Calculated properties

reaction of WO(OH)₂F₂ with H₂O to form WO(OH)₃F and HF in the gas phase by transition-state theory with Eckart tunneling on PBE0-D3(BJ)//ωB97X-D3(BJ) (remark: the same calculation in ωB97M-V missed its lab check on rates) → log10 rate constant (cm3 molecule-1 s-1, 100 °C, high-P limit) -14.8, log10 rate constant (cm3 molecule-1 s-1, 200 °C, high-P limit) -14.7, log10 rate constant (cm3 molecule-1 s-1, 300 °C, high-P limit) -14.6, log10 rate constant (cm3 molecule-1 s-1, 400 °C, high-P limit) -14.5
hexagonal La2O3 in P-3m1, vanadium (V, which isn't a vacancy) on La's site, charge +1, spin 1/2, about Cs symmetry, nucleus: La with 7 O at 2.37 to 2.72 Å, 3.97 Å from the atom with the most spin, mean of 2 alike by DD-PBE0 on HSE06 geometries (remark: hardly checked against measurements for such a metal; the isotropic part lacks core polarization) → isotropic part of the ¹³⁹La hyperfine tensor -2.64 MHz, ¹³⁹La dipolar hyperfine term A_dip (A∥ = A_iso + 2A_dip) -0.25 MHz
GaP (gallium(III) phosphide), Au(Ga), lowest-energy configuration for each charge state by DFT-r2SCAN (remark: not checked against measurements) → relaxation volume in charge state -2 with the Fermi level at the valence band maximum 3.2 Å^3, ΔV_rel (q = -2, EF = EC) 9.4 Å^3, biaxial strain coefficient of the formation energy ((001) plane, tensile strain positive) in charge state -2, Fermi energy at the valence-band maximum -20 meV/%, rate of change of formation energy with axial tensile strain, stress applied along [110] only, charge -2, electron chemical potential at the valence band maximum -10 meV/%
amorphous In-Ga-Zn oxide (In:Ga:Zn = 2:1:1), O atom (of a hydroxyl; neighbours In at 2.13 Å (which has 4 O), In at 2.39 Å (6 O), In at 2.57 Å (6 O); H at 0.968 Å; 0.97 Å from the defect) at interstitial H (charge +1; as a hydroxyl; nearest metals In at 2.6 Å, In at 2.8 Å, In at 2.8 Å, In at 3.0 Å and Ga at 3.1 Å) by LAK with a full core hole on r2SCAN geometries (remark: such values missed their lab check; a learned potential made the glass) → chemical shift of the O K absorption edge onset vs. the same atom with the defect absent 1.94 eV, O K-edge XAS centroid shift vs. the same atom in the defect-free structure 0.69 eV
RuSi (ruthenium monosilicide) in Pm3̄m, Pt(Si) by PBEsol on r2SCAN geometries (remark: not checked against measurements) → solution energy of Pt relative to bulk Pt and bulk Si 2.45 eV
gaseous Ti(C5Me5)(OMe), name: methoxo(pentamethylcyclopentadienyl)titanium by binary-encounter-Bethe (BEB) theory on G0W0 levels//ωB97X-D3(BJ) (remark: not checked against measurements) → total ionisation cross section σ_ion for 50 eV electrons 35.2 Å², total ionisation cross section σ_ion for 70 eV electrons 37.0 Å², total ionisation cross section σ_ion for 100 eV electrons 35.9 Å², total ionisation cross section σ_ion for 200 eV electrons 28.4 Å², total ionisation cross section σ_ion for 500 eV electrons 16.6 Å², total ionisation cross section σ_ion for 1000 eV electrons 10.1 Å²
rs-AlN with 8.33 cation% In and 8.33 cation% Gd, fully relaxed, single Al₄₀In₄Gd₄N₄₈ SQS by DFT-PBEsol (remark: not checked against measurements) → cell length a 4.213 Å
4H-silicon carbide, Ta(Si), 4H polytype, charge -1, spin 1, on the quasi-cubic site of Si, about C3v symmetry, nucleus: Si with 4 C at 1.88 to 1.90 Å, 4.54 Å from the atom with the most spin, mean of 3 alike by DD-PBE0 on HSE06 geometries (remark: the isotropic part lacks core polarization) → ²⁹Si Fermi contact term -3.66 MHz, axial component b of the ²⁹Si hyperfine tensor (A∥ = a + 2b) -0.10 MHz
(NH₂ + H)/Si(100)-(2×1) (one pair per dimer, all NH₂ on one side of the row), O atom (in CH2O2; bonded to H and C) of reacted HCOOH (inserted into a surface Si-Si bond), areal coverage of 0.85 per square nanometer by HSE06 ΔSCF on r2SCAN+rVV10 geometries (remark: other products may be lower) → O 1s BE (vs. E_vac of the adsorbate-free surface, one-point calibration to experiment) 536.81 eV
pristine (0001) facet of α-phase Al₂O₃, Co atom (bonded to 5 C and Co, and to Al of the surface) of intact adsorbed dicobalt hexacarbonyl tert-butylacetylene, areal coverage of 0.73 per square nanometer by r2SCAN on r2SCAN+rVV10 geometries (remark: a bond of the surface opens) → ground-state q_Bader(Co) 0.55 e
α-cristobalite SiO2(101) with 4.9 single silanols per nm², band of the Si-O stretch of OH bonded to Si (the higher in wavenumber of 2 such; one mode per cell) at the reacting site after the step O-SiMe3* + ZrCp(NMe2)3 → O-Zr(C5H5)(NMe2)2* + SiMe3(NMe2) (earlier: SiMe3(NMe2) binds at O-H and loses NMe2 as HNMe2), 1.6 nm² cell by r2SCAN+rVV10 (remark: such values missed their lab check in r2SCAN+rVV10; the product may have lower forms) → harmonic vibrational frequency 975 1/cm, ν̃_harm with H replaced by ²H 966 1/cm
Zn impurity in the Σ5 (001) twist GB of fcc Ir, one impurity atom per 0.74 nm² by DFT-PBEsol (remark: the same calculation in r2SCAN missed its lab check) → ΔE_seg for the most stable segregation site, bulk Ir substitutional reference (negative = attractive) -0.35 eV
Cl-decorated V_N near the interface between SiO₂ and GaN(11̄00), distance from interface 1 into the GaN: 0.5 Å by DFT-r2SCAN (remark: one site in one model; includes a wider rearrangement of the stack; its depth differs with its charge; not checked against measurements) → E_bind of Cl (isolated-atom reference, positive = stable against loss of the atom), same charge +1 with and without the atom 1.66 eV
h-boron nitride, Al(B)-N(B) pair, at the measured lattice, charge -1, spin 1/2, about C1 symmetry, nucleus: N with 3 B at 1.43 to 1.48 Å, 1.48 Å from the atom with the most spin, the lower in isotropic coupling's size of 2 such by DFT-HSE06 (remark: this charge is never the stable one; a lower, rearranged state exists) → a_iso(¹⁴N) 9.88 MHz, dipolar hyperfine coupling T of ¹⁴N (A∥ = A_iso + 2T) 2.17 MHz, CQ(¹⁴N) -0.56 MHz, EFG asymmetry parameter η 0.75, ∫(ρ↑ − ρ↓) dV over the atom's Voronoi cell 0.045 electrons, local s-channel spin population (PAW-sphere projection) 0.003 electrons
non-crystalline TiO₂, reaction Ti-O + CH3OH → Ti-OCH3 + H-O of one molecule with one Ti-O bond, attack on the Ti of an TiO6 unit at one 1.84 Å bond chosen for a low saddle point, leaving O shared by 2 Ti with a bridging angle of 101° by PBE0-D3(BJ) on r2SCAN+rVV10 geometries (remark: the same calculation in r2SCAN+rVV10 missed its lab check on reaction energies; a learned potential made the glass; other bonds change too; the search is unsure in glasses with a metal; includes a lasting rearrangement of the glass) → energy of reaction from the separated gas molecule and glass, negative when energetically favored -0.10 eV
GaAs (gallium(III) arsenide), Zn(Ga)-V(Ga) pair, total spin moment of 1 μB in the -1 charge state and 0 μB in the -2 charge state by HSE06 + one-dimensional multiphonon theory (remark: the same atoms are lower as another defect; the spin is unsure; the pair isn't bound at some charges; from an extrapolated curve; other routes probably dominate; such values missed their lab check badly, and real capture can be far faster) → nonradiative hole capture coefficient at room temperature, direct multiphonon emission, for a centre initially in charge state -2 1.6e-08 cm³/s, apparent activation energy Eσ for hole capture at charge -2, from the cross-section near 300 K 0.12 eV
the aqueous oxidation of the Ge-Si bond of GeH3-SiH3 (a cluster model of SiGe) by ClO⁻, 3 further explicit waters, etchant at 1 mol/L, one-step oxidation by PBE0-D3(BJ)/SMD//B3LYP-D4 (remark: this method missed its lab check; only the oxidant's O transfer was searched, and its Cl transfer may be much faster; ωB97M-V's barriers for Ge and SiGe are far above those from measured etch rates) → free energy of activation ΔG_act (25 °C, max. rise from reactants or any prior minimum) 54.0 kJ mol⁻¹, log10 of the pseudo-first-order Eyring rate constant per bond in s⁻¹ at 25 °C and 1 mol/L etchant 3.3
amorphous oxide of Ga and Zn in the atomic ratio 5:1, O atom (bonded to 3 Ga; 3.79 Å from the defect) at an O vacancy (charge +2; the missing O was bonded to 3 Ga; nearest metals Ga at 2.0 Å, Ga at 2.1 Å, Ga at 2.7 Å, Ga at 2.9 Å and Ga at 3.3 Å) by DFT-r2SCAN (remark: not checked against measurements; a learned potential made the glass; includes a lasting rearrangement of the glass; without the cell's charged background, about 0.2 eV higher per unit of positive charge; with the core hole its sign may differ) → O 1s binding energy shift in the initial-state approximation, relative to the O mean in the pristine film -0.29 eV, defect-induced initial-state shift in the O 1s binding energy of the same atom 0.20 eV
amorphous oxide of In and Zn in the atomic ratio 1:2, O atom (bonded to 1 In and 2 Zn; 3.81 Å from the defect) at an O vacancy (charge +2; the missing O was bonded to 2 In and 2 Zn; nearest metals In at 2.2 Å, Zn at 2.2 Å, In at 2.3 Å, Zn at 2.8 Å and Zn at 3.4 Å) by DFT-r2SCAN (remark: not checked against measurements; a learned potential made the glass; without the cell's charged background, about 0.2 eV higher per unit of positive charge; with the core hole its sign may differ) → O 1s binding energy shift in the initial-state approximation, relative to the O mean in the pristine film -0.24 eV, defect-induced initial-state shift in the O 1s binding energy of the same atom 0.07 eV
added tungsten atom in amorphous SiO₂ of normal density made by bond switching, in charge state 0, mean value across supercells by DFT-r2SCAN (remark: the glass is a bond-switching model) → QTAIM charge of W at the start of migration 1.30 e, initial-state total magnetic moment for migration 1 μ_B, closest-atom distance from W at the starting site for migration 1.80 Å, strain energy of the amorphous host at the initial state of the hop 12.88 eV
dissociation of adsorbed SiI₃N(CH₃)₂ into adsorbed N(CH₃)₂ and SiI₃ on the Si-terminated Mo₅Si₃(110) surface by optB88-vdW//rev-vdW-DF2 (remark: the same calculation in rev-vdW-DF2 missed its lab check; the path may rise further; only an estimate, as no saddle converged) → activation energy from the adsorbed reactant 0.03 eV, ETS relative to the gas-phase reactant -1.09 eV
SiCl4 adsorbed on Si-terminated tetragonal WSi2(112) precovered with 14.5 F per nm², 1.24 nm² cell by rev-vdW-DF2 (remark: the surface itself rearranges; the layer rearranges into a lower form than its reference; the layer has a lower arrangement that the search missed; may include a further rebuilding of the surface) → q_ads (Bader) 0.03 e, change in surface work function after adsorption -0.07 eV, maximum harmonic vibrational wavenumber of the adsorbate 596 1/cm
reaction H2* + Br* → HBr* + H* on Si-terminated ZrSi2(021) (axes c < a < b) by r2SCAN+rVV10//rev-vdW-DF2 (remark: the same calculation in rev-vdW-DF2 missed its lab check) → activation barrier from reactants adsorbed at infinite separation 1.42 eV
a single Cr adatom at a close-packed step of Al(100) by r2SCAN+rVV10 → adatom energy at the step bottom relative to the terrace -0.382 eV
wurtzite ZnO in P63mc, Ag on Zn's site next to Na on Zn's site, charge 0, spin 1, about Cs symmetry, nucleus: Zn with 4 O at 1.95 to 2.01 Å, 3.25 Å from the atom with the most spin, mean of 2 alike by DD-PBE0 on HSE06 geometries (remark: the isotropic part lacks core polarization) → ⁶⁷Zn isotropic hyperfine interaction A_iso -5.78 MHz, ⁶⁷Zn dipolar hyperfine coupling T (A∥ = a_iso + 2T) -0.69 MHz
interstitial H near the amorphous SiO₂/β-Ga₂O₃(010) interface, amorphous SiO₂ layer, 1.6 Å away from interface 2, bonded to 1 oxygen when the charge is +1 and to 1 gallium when it is -1 by DFT-HSE06 (remark: one site in one model; the H stays a proton, with its electrons on the stack's own atoms; this method missed its lab check) → isotropic 69Ga hyperfine parameter at the most spin-polarized atom in charge state 0 3278.5 MHz
hydroxylated monoclinic ZrO2(-111), with 4.5 bridging OH per nm², C atom (bonded to 3 H and Si; one of 3 alike) of intact adsorbed SiMe3(OEt), coverage 0.75 per nm² by r2SCAN on r2SCAN+rVV10 geometries (remark: a bond of the surface opens) → ground-state q_Bader(C) -0.76 e, Bader charge of C with the core hole (hole charge included) -1.40 e, adsorbate Bader electron gain in the core-hole state (overstates charge transfer) 0.09, initial-state C 1s CLS range over like atoms (max − min) 0.18 eV
reaction Rh(CH2CHCHCH2)(Cp)* + O* → Rh(CH2CHCCH2)(Cp)* + OH* on Rh(111) precovered with 10.2 O per nm², slab area 1.57 × 10⁻¹⁴ cm² per cell by RPBE//rev-vdW-DF2 (remark: the barrier may be too high, as the path starts above the reactants' lowest state; the clean surface was searched harder than the layer; the clean surface's cell may differ in width; it binds differently on the clean surface) → ΔEa,app (covered − clean), with gas-phase reference states 1.75 eV
added Sn atom in a-LaAlO₃, total charge +3, EF halfway between the band edges, sample mean over cells with the metal at each cell's lowest-energy site by HSE06 on r2SCAN geometries (remark: not checked against measurements; a learned potential made the glass) → solution energy relative to a free Sn atom -1.55 eV
Zr-site co-substituted BaZrO₃ perovskite (1 In + 1 Ta, 8-f.u. cell), lowest-energy configuration found, zero stress, space group P1̄, pseudocubic axes with a ≤ b ≤ c by PBEsol on r2SCAN+rVV10 geometries (remark: this method missed its lab check; its symmetry isn't settled) → a-axis high-frequency permittivity ε∞ 4.91, electronic dielectric constant ε∞ along b 4.91, ε∞ (E ∥ c) 4.90
Cl-covered GaN(0001) having three Cl atoms for each four uppermost Ga, reaction Ga* + Cl* + C2H6(g) → Ga(C2H5)* + HCl(g) at a top Ga atom (originally bonded to 3 N and 2 Cl), periodic surface cell, 1.05 nm² in area by HSE06-D3(BJ)//r2SCAN+rVV10 (remark: not checked against measurements; the polar slab has an unscreened field) → reaction energy of the ligand's uptake 1.45 eV
CH₃C(CH₂)NH₂* on NiSi(010) (Ni/Si termination, cell with b < a < c) by RPBE//rev-vdW-DF2 (remark: the same calculation in rev-vdW-DF2 missed its lab check) → adsorption energy E_ads (negative = bound) -1.21 eV, ΔEf (vs. CH₄(g), NH₃(g), H₂(g)) 2.44 eV